With RPBE//rev-vdW-DF2, we obtain for the reaction AlH2(Me-amd)* → AlH2* + Me-amd* on Al/Cu-terminated η2-CuAl(001) (axes b < c < a) (Me-amd: N,N'-dimethylacetamidinate) an activation energy from the adsorbed reactant of 0.08 eV and a transition-state energy referenced to the vapor-phase reactant of -0.69 eV.
Calculations on a pair made of silicon incorporated on the arsenic sublattice and a gallium monovacancy (SiAs–VGa) in zinc blende gallium arsenide (#216) (spin magnetic moments of 0 and 1 μB in charge states -2 and -3, respectively) with HSE06 + one-dimensional multiphonon theory (remark: the pair isn't bound at some charges; other routes probably dominate; such values missed their lab check badly, and real capture can be far faster) yield a direct multiphonon electron capture cross-section at 300 K, charge state -2 of 1.2e-19 cm², a direct multiphonon electron capture cross-section at 150 K, charge state -2 of 7.5e-20 cm², a direct multiphonon electron capture cross-section at 450 K, charge state -2 of 1.3e-19 cm², a direct multiphonon electron capture coefficient at 300 K for the defect in charge state -2 of 5.7e-12 cm³/s and an apparent activation energy for thermally activated electron capture, from σ_n(T) near 300 K, capture at charge -2 of 0.01 eV.
With hybrid DFT (HSE06), we obtain for a Si dangling bond with three Si back-bonds in the near-interface region of Si(001) covered by HfSiO4 (0.5 Å into the Si from interface 2, the lower (001) face of Si against HfSiO4, total charge 0, reaction: Si• + H2O → Si-OH + H) (remark: one path at one site in one model; the released atom ends up bonded, not free; an end point may not be fully relaxed; more than one step, with one saddle converged; not checked against measurements) an energy of the transition state relative to the final state of 1.11 eV.
Calculations on the O atom (of those within 4 Å) whose 1s level changes most at an O vacancy holding one H (charge -1; with two electrons trapped on metals) in amorphous In-Ga-Zn-O (In:Ga:Zn = 4:2:3) with LAK on r2SCAN geometries (remark: such values missed their lab check; a learned potential made the glass; most sites may ionize in a larger cell; some sites include a lasting rearrangement of the glass; most sites are probably less stable than at charge +1) yield a size of the quadrupole coupling C_Q of ¹⁷O, mean over the 3 sites where it's bonded to 1 In, 1 Ga and 1 Zn of 4.49 MHz.
With rev-vdW-DF2//r2SCAN+rVV10, we obtain for the etch step (*Ge)(*GeH)2Ge• + CH2F2(g) → (*Ge)(*GeH)2GeF + CH2F(g) (the dangling bond taking F from CH2F2) on hydrogen-terminated germanium (110) with one Ge-H bond per top-layer atom (cell area 1.36 nm²) (remark: not checked against measurements) an adsorption energy of the pre-reaction complex (negative if exothermic) of -0.18 eV, a net energy change from isolated reactants to isolated products of 0.46 eV, an E(adsorbed products) − E(separated reactants) of 0.34 eV and a desorption energy of the gas-phase product of 0.11 eV.
With HSE06 on r2SCAN geometries, we obtain for an O atom (bonded to 1 In and 2 Ga; 3.99 Å from the defect) at interstitial H (charge -1; as H on metal; nearest metals Ga at 1.6 Å, Ga at 1.9 Å, Ga at 2.6 Å, Ga at 2.9 Å and Ga at 3.0 Å) in amorphous In-Ga oxide (In:Ga = 1:5) (remark: such values missed their lab check; a learned potential made the glass; usually not the lowest form at this charge) a ¹⁷O quadrupole coupling constant (C_Q) of 4.50 MHz.
Calculations on an In atom (bonded to 6 O; 3.59 Å from the defect) at interstitial H (charge -1; as H on metal; nearest metals Zn at 1.7 Å, Zn at 1.8 Å, Zn at 1.9 Å, Zn at 2.4 Å and Ga at 3.1 Å) in amorphous In-Ga-Zn-O (In:Ga:Zn = 1:3:6) with LAK on r2SCAN geometries (remark: such values missed their lab check, which had only other elements; a learned potential made the glass; usually not the lowest form at this charge; includes a lasting rearrangement of the glass) yield a ¹¹⁵In nuclear quadrupole coupling constant (C_Q) of -198 MHz.
Calculations on the etch step (*N)(*O)2Si(NH2) + HF(g) + HF(g) → (*N)(*O)SiF(NH2) + *OH + HF(g) (HF breaking the Si-O back bond, with a second HF as the proton's relay) on amorphous Si2N2O surface bearing 1.7 NH2 groups, 3.4 OH groups and 3.4 NH groups per square nanometer (1.18 nm² slab cell, reaction at the Si with starting bonds of 1.63 and 1.64 Å to O and 1.71 and 1.72 Å to N, of which the 1.63 Å one is cleaved) with rev-vdW-DF2//r2SCAN+rVV10 (remark: r2SCAN+rVV10 missed its lab check on barriers; a higher saddle may lie on the way; its edge-sharing tetrahedra may be unusually reactive; one patch of a glass that a learned potential made; one site of one small amorphous model; the surface is metastable, as it has a lower form) yield an activation energy from the adsorbed state of 1.21 eV, a ΔE‡ measured from the separated reactants of -0.51 eV and an activation energy of the reverse reaction starting from the adsorbed products of 0.49 eV.
With harmonic transition-state theory on rev-vdW-DF2, we obtain for the reaction step from MoF6* and Si(CH3)3* to MoF5* and SiF(CH3)3* on the Mo(110) facet (remark: this method missed its lab check on barriers; only an estimate, as no saddle converged; further bonds break past the saddle) a log10 k_b (s⁻¹ per site, unit coverages) at 300 °C of -1.7.
Calculations on the reaction Zr* + 4 F* + 4 HCOOH(g) → Zr(HCOO)4(g) + 4 HF(g) at the added Zr atom (originally bonded to 6 F) on (100) surface of β-ZrF4 with one ZrF4 unit added (1.54 nm² supercell) with HSE06-D3(BJ)//r2SCAN+rVV10 (remark: r2SCAN+rVV10 missed its lab check on which materials etch) yield a ΔE_rxn per atom removed (overall reaction) of 2.52 eV.
Calculations on molybdenum incorporated on the tin sublattice (MoSn) in rutile tin dioxide (charge +1, spin 1/2, about D2h symmetry, nucleus: Sn with 6 O at 2.05 to 2.10 Å, 3.21 Å from the atom with the most spin, mean of 2 alike) with hybrid DFT (HSE06) yield an integrated spin magnetization in the atom's Voronoi volume of 0.018 electrons, a site-projected net spin of s character (PAW sphere) of 0.019 electrons, a l = 1 component of the spin population in the atom's PAW sphere of 0.008 electrons, a d-orbital spin population in the atom's PAW sphere of 0.002 electrons and a f-electron spin density integrated over the atomic PAW sphere of 0.001 electrons.
With r2SCAN with HSE06 band edges, we obtain for copper incorporated on the hafnium sublattice (CuHf) in HfSiO4 (hafnium silicate) (#141) (each chemical potential set to the energy per atom of the pure element) (remark: not checked against measurements) an energy of defect formation with the Fermi level at the gap centre of 9.93 eV and a defect charge state q (E_F at midgap) of -2 e.
With LAK on r2SCAN geometries, we obtain for an In atom (bonded to 5 O; to 6 O without the defect; 2.28 Å from the defect) at an O vacancy (charge +2; the missing O was bonded to 2 In and 1 Ga; nearest metals Ga at 2.1 Å, In at 2.3 Å, In at 2.4 Å, In at 3.4 Å and In at 3.6 Å) in amorphous In-Ga oxide (In:Ga = 2:1) (remark: such values missed their lab check, which had only other elements; a learned potential made the glass) a ¹¹⁵In nuclear quadrupole coupling constant (C_Q) of 109 MHz.
With DFT (r2SCAN), we obtain for [1-210](10-16) STGB of hcp Zr (remark: r2SCAN puts another bulk phase lower) a radius of the largest interstitial hole, to the nearest nucleus of 2.28 Å.
With ωB97M-V//ωB97X-D3(BJ), we obtain for the product complex of the gas-phase protolysis Ir(MeCp)(cod) + N2H4 → Ir(NH2NH)(cod) + MeCpH (singlet; MeCpH: 1-methylcyclopentadiene, cod: 1,5-cyclooctadiene) (remark: not checked against measurements) an enthalpy minus the summed enthalpies of the isolated reactants, all at 298 K of 83.4 kJ mol⁻¹.
Calculations on nickel at an interstitial site (Ni_i) in baddeleyite-type hafnium oxide (spin magnetic moments of 0 and 1 μB in charge states +2 and +1, respectively) with HISS (remark: a lower electronic state was found; the host also self-traps holes; such barriers missed their lab check, and real ones can be far lower) yield a height of the crossing point above the initial-state minimum in the configuration coordinate diagram, hole capture at q = +1 of 0.57 eV and a non-radiative hole-capture barrier by Marcus theory, starting from charge state +1 of 0.52 eV.
Calculations on the reaction ScCp2Cl* → ScCp2* + Cl* on Al/Sc-terminated Al3Sc(111) precovered with 2.5 (Cp) per nm² (supercell area of 2.03 nm²) with r2SCAN+rVV10//rev-vdW-DF2 (remark: the same calculation in rev-vdW-DF2 missed its lab check on clean surfaces' barriers; the surface itself rearranges; any barrier to entering the layer is left out) yield a transition-state energy referenced to the vapor-phase reactant of -0.15 eV.
With rev-vdW-DF2//r2SCAN+rVV10, we obtain for the reaction O-H* + InMe3 → O-InMe2* + CH4 (first ligand exchange) on dried amorphous SiO2, with strained, exposed Si and 1.4 free OH per nm² (cell area 1.45 nm²) (remark: not checked against measurements; one patch of a glass that a learned potential made) a net energy change from isolated reactants to isolated products of -1.63 eV, a ΔE_rxn from separated reactants to products still adsorbed on the surface of -1.75 eV and a gaseous product desorption energy of 0.12 eV.
Calculations on the wet-etch step in which HF in water breaks the Si-O bond of the SiO2 cluster model SiF3-OSi(OH)3 (2 additional explicit water molecules, 1 M etchant, associative mechanism) with LC-ωPBE-D3(BJ)/SMD//B3LYP-D4 (remark: this method missed its lab check; the change with temperature is unreliable) yield a base-10 logarithm of the per-bond Eyring rate in s⁻¹ at 80 °C and an etchant concentration of 1 mol L⁻¹ of 4.8.
With optB88-vdW//rev-vdW-DF2, we obtain for the reaction TiCpCl3* + H* → TiCl3* + CpH* on Si/Ti-terminated C54-TiSi2(131) (axes a < b < c) (remark: the same calculation in rev-vdW-DF2 missed its lab check; the saddle is only one stage's, and another may be higher; DFT didn't follow the whole path) an activation energy relative to the separately adsorbed reactants of 1.66 eV.
With hybrid DFT (HSE06), we obtain for Os on Ti's site in rutile TiO2 (P42/mnm) (net spin 0 μB at charge +4 and 1 μB at charge +3) (remark: an unsure charge correction; depends on the cell's size; such energies were too low in their lab check) an E_em for electron capture at q = +4 (vertical, if radiative) of 1.89 eV.
Calculations on a Zn atom (bonded to 4 O; 2.82 Å from the defect) at interstitial H (charge +1; as a hydroxyl; nearest metals In at 2.6 Å, In at 2.6 Å, In at 2.6 Å, In at 2.7 Å and Zn at 2.8 Å) in amorphous In-Zn oxide (In:Zn = 2:1) with DFT (r2SCAN) (remark: not checked against measurements; a learned potential made the glass; includes a lasting rearrangement of the glass; without the cell's charged background, about 0.2 eV higher per unit of positive charge; with the core hole its sign may differ) yield a ΔE_B(Zn 1s, initial state) with respect to the pristine-film Zn average of 0.15 eV and an initial-state ΔBE(Zn 1s) vs. the same atom without the defect of 0.28 eV.
With DFT (r2SCAN), we obtain for S on Si's site next to Te on Si's site in diamond cubic Si (Fd-3m) (charge 0, C3v symmetry, atom: the defect's S, with 3 Si as neighbours) (remark: a nearby empty level may soften the modes too much) a largest principal self-force constant with all other atoms frozen of 8.63 eV/Å², an on-site IFC (intermediate axis, other atoms fixed) of 8.47 eV/Å² and a smallest eigenvalue of the on-site force-constant matrix with all other atoms held fixed of 3.84 eV/Å².
With hybrid DFT (HSE06), we obtain for a pair made of lithium incorporated on the gallium sublattice and silicon incorporated on the gallium sublattice (LiGa–SiGa) in β-gallium oxide (#12) (ground-state structure at each charge state q) (remark: the supercell may bias an open shell's anisotropy; not checked against measurements) a formation energy relative to the unstrained crystal at -1.5% hydrostatic volume strain, defect charge 0 of -51 meV, a formation energy relative to the unstrained crystal at +1.5% hydrostatic volume strain, defect charge 0 of 39 meV, an E_form(ε_biax = -2%) − E_form(ε_biax = 0), (001) plane, q = 0 of -38 meV, an E_form(ε_biax = +2%) − E_form(ε_biax = 0), (001) plane, q = 0 of -48 meV, a formation energy change ΔE_form of the defect in charge state 0 (uniaxial stress ∥ [100], -1% strain) of 24 meV and a formation energy change ΔE_form of the defect in charge state 0 (uniaxial stress ∥ [100], +1% strain) of -28 meV.